tetragonal CaNi₂Ga₂ [I4/mmm, No. 139]
functional: MACE-MPA-0 (machine-learned potential)
volume per atom: 17 Å³ per atom

hexagonal PtAu [P6₃/mmc, No. 194], (101̄0) surface plane, slab thickness = 9.7 Å
functional: PBEsol
surface formation energy: 1.3 J/m^2

cubic Sr₂FeRuO₆ [Fm3̄m, No. 225]
functional: r2SCAN-L
volume per atom: 12 Å³ per atom

orthorhombic Cu₃Au₅ [Amm2, No. 38]
functional: PBEsol
formation enthalpy: 0.0 eV/atom

hexagonal Ti₆CuGa₂ [P6̄2m, No. 189], Hf replacing Ti (HfTi) (12-fold site), substituted fraction x = 1/18
functional: PBEsol
density of states N(E) averaged over approximately EF ± 0.4 eV: 1.139 states/eV per atom

tetragonal MoAl [P4/nmm, No. 129], (1 0 0) surface plane, slab thickness = 9.6 Å
functional: r2SCAN+SOC
density of states N(E) averaged over approximately EF ± 0.2 eV: 0.735 states/eV per atom

monoclinic Ge₇S₂Te₅ [Cm, No. 8], neutral S-on-Te antisite (STe) (site 1 of 5), vs. pure elements, 56 atoms/cell
functional: r2SCAN
formation enthalpy: -0.2 eV

rhombohedral Mg₅Al₉ [R3̄m, No. 166], Si replacing Al (SiAl) (site 1 of 3), substituted fraction x = 1/36
functional: LDA
remark: doubtful: it includes the strain energy of another functional's geometry
substitution energy E_sub: 0.3 eV

cubic KHgTlTe [F4̄3m, No. 216], (1 1 0) surface plane, slab thickness = 8.5 Å
functional: HSE06
remark: doubtful: the cells may differ in a second way, such as a distortion that only some of them made, so their differences needn't come from the stated change
electron affinity (EA): 2.8 eV

orthorhombic LaCoAl [Pbcm, No. 57], (1 0 0) surface plane, slab thickness = 11.1 Å
functional: PBEsol
density of states N(E) averaged over approximately EF ± 0.2 eV: 0.809 states/eV per atom

hexagonal LiTaO₂ [P6₃/mmc, No. 194], (112̄0) surface plane, slab thickness = 4.3 Å
functional: HSE06
theoretical direct band gap: 0.342 eV

La5In3 [I4/mcm], (101) surface, 5.5 Å film
functional: PBEsol
WF: 3.1 eV

tetragonal U₂Pt₂In [P4₂/mnm, No. 136]
functional: r2SCAN
density of states N(E) averaged over approximately EF ± 0.4 eV: 1.182 states/eV per atom
spin polarization near EF: 38.75 %
highest spin moment of any atom: 2.071 μ_B

SiP, Ge substituting for Si in a sheet, 1 in 32
functional: HSE06
electron affinity (EA): 4.3 eV

hexagonal V₄AuAlC₂ [P6̄m2, No. 187], (112̄0) surface plane, slab thickness = 4.3 Å
functional: HSE06
remark: doubtful: it includes the strain energy of another functional's geometry
surface formation energy: 2.5 J/m^2

orthorhombic Au₂Cu₃ [Immm, No. 71]
functional: MACE-MPA-0 (machine-learned potential)
G_VRH: 32.73 GPa
VRH Young's modulus: 90.41 GPa
ν (Hill average): 0.381
polycrystalline longitudinal sound velocity: 3.582 km/s
speed of sound (shear waves, polycrystal): 1.569 km/s
elastic Debye temperature θD: 215.8 K

trigonal CsKZn₂As₂ [P3̄m1, No. 164]
functional: HSE12
theoretical VBM–CBM gap: 1.3 eV

trigonal SrLaAg₂Ge₂ [P3̄m1, No. 164], neutral La vacancy defect (VLa), cell size N_atoms = 24
functional: PBEsol
average outward displacement of the defect's nearest neighbors: -0.034 angstrom
greatest distance moved by any host atom: 0.518 angstrom

orthorhombic GaAlAsSb [Pmm2, No. 25], (1 0 0) surface plane, slab thickness = 10.5 Å
functional: mTASK
VBM depth below vacuum: 4.8 eV

CdI2-type silicon(IV) sulfide, Te replacing S (TeS), substituted fraction x = 1/48
functional: SevenNet-l3i5+D3(BJ) (machine-learned potential)
substitution energy E_sub: 1.2 eV

η-uranic oxide, (1 0 0) surface plane, slab thickness = 10.4 Å
functional: r2SCAN
electron affinity (EA): 5.3 eV

tetragonal YSi₃ [I4/mmm, No. 139], Mo replacing Y (MoY) (12-fold site), substituted fraction x = 1/8
functional: r2SCAN-L
density of states N(E) averaged over approximately EF ± 0.4 eV: 0.435 states/eV per atom

orthorhombic VNiSi [Pnma, No. 62]
functional: HISS
density of states N(E) averaged over approximately EF ± 0.4 eV: 0.461 states/eV per atom

cubic SrTl₃ [Pm3̄m, No. 221], (1 1 1) surface plane, slab thickness = 14.1 Å
functional: HSE06
WF: 3.3 eV